ordered Cs₀.₅Rb₀.₅Na₂As₀.₇₅P₀.₂₅ in Fmm2, orthorhombic
functional: DFT-r2SCAN
mixing enthalpy with respect to Pmm2 CsRbNa₄As₂ and Pmm2 CsRbNa₄P₂: 0.366 meV per atom